DFT results

formula & space group & method & theoretical band gap [eV] & expt. \\
\hline
Co2Si & Fm-3m & PBEsol+SOC & 0.00 & Co2Si (Pnma): band gap = 0 eV (metallic, no gap) \\